Ti2V3CrB2C4 (Amm2) | r²SCAN | crystal density: 5.52 g/cc | E_hull (compound itself excluded from the hull): 24 meV/atom | E_coh per atom: 6.55 eV/atom | density of states at the Fermi level: 0.34 per eV per atom
Ca₃Al₂As₄ (Pnnm) | HSE06 | theoretical smallest direct gap: 1.41 eV | theoretical electronic band gap Eg with SOC included: 1.33 eV
Sc4Se3SCl4 (Pm) | r2SCAN+D4 | theoretical smallest direct gap: 2.40 eV
InGeSe3 (P-31m) | r2SCAN+rVV10 | formation energy: -0.52 eV/atom
W₂MoCl₆ (Cmce) | r2SCAN+rVV10 | formation energy: -1.02 eV/atom
SrPbCu16Be7Si7Te32 (P-42m) | HSEsol | crystal density: 5.74 g/cc | E_hull (compound itself excluded from the hull): 50 meV/atom
Al8OsW11O48 (P1) | r2SCAN0 | theoretical smallest direct gap: 3.67 eV | theoretical electronic band gap Eg with SOC included: 3.65 eV | crystal density: 5.18 g/cc | E_hull (compound itself excluded from the hull): 36 meV/atom
LuHf₂Pt₃SnGeBi (C222₁), (110) surface | r²SCAN | surface energy γ: 1.57 J/m2
B1 SrO | r²SCAN | EST (hole): 0.36 eV | depth of the hole polaron level: 1.32 eV
ZnAl₂O₄ spinel (Fd3̄m) | r2SCAN+rVV10 | formation energy: -2.96 eV/atom [experiment: formation enthalpy -493.6 kcal/mol (gahnite, 298 K)]
W₇Ge (P4/nmm) | r²SCAN | crystal density: 17.96 g/cc | E_hull (compound itself excluded from the hull): 31 meV/atom | E_coh per atom: 7.43 eV/atom | density of states at the Fermi level: 0.35 per eV per atom
ZrBr₂ (P1̄), (101̄) surface | r2SCAN+rVV10 | surface energy γ: 0.24 J/m2
LaCuO2 (P21/m) | r2SCAN+U+rVV10 | magnetization M: 0.00 μ_B/atom
KCaSCl (Pnma) | r²SCAN | cell volume per atom: 28.7 A^3/atom
Hf₁₃Mo₃N₁₆ (R3m) | r²SCAN | formation energy: -1.62 eV/atom
LiAg₂VO₄ (I4̄2m) | r²SCAN | formation energy: -1.66 eV/atom